DFT results

| Formula | Case | Theory | Remark | Result |
|---|---|---|---|---|
| GaN | arsenic on the nitrogen site neighboring calcium on the gallium site, in its lowest form at each charge | hybrid DFT (HSE06) | not checked against measurements | CTL (+2/+1) referenced to the valence band edge, cell volume changed hydrostatically by -1.5% 0.564 eV; CTL (+2/+1) referenced to the valence band edge, cell volume changed hydrostatically by +1.5% 0.523 eV; Fermi level above EV at which the stable charge state changes between +2 and +1, with -2% biaxial strain in the (001) plane 0.625 eV; ε(+2/+1) − E_VBM for the lowest-energy orientation under [100] uniaxial stress at -1% strain 0.495 eV; ε(+2/+1) − E_VBM for the lowest-energy orientation under [100] uniaxial stress at +1% strain 0.484 eV |
| m-HfO2 | magnesium on the hafnium site neighboring scandium on the hafnium site, in its lowest form at each charge | hybrid DFT (HSE06) | the supercell may bias an open shell's anisotropy; its two charges lie on unlike sites or axes; not checked against measurements | CTL (0/-1) referenced to the valence band edge, cell volume changed hydrostatically by -1.5% 1.000 eV; CTL (0/-1) referenced to the valence band edge, cell volume changed hydrostatically by +1.5% 1.049 eV; Fermi level above EV at which the stable charge state changes between 0 and -1, with -2% biaxial strain in the (001) plane 1.064 eV; Fermi level above EV at which the stable charge state changes between 0 and -1, with +2% biaxial strain in the (001) plane 1.017 eV; defect level E(0/-1) − Ev, uniaxially stressed along [100] to -1% strain 1.024 eV; defect level E(0/-1) − Ev, uniaxially stressed along [100] to +1% strain 1.008 eV |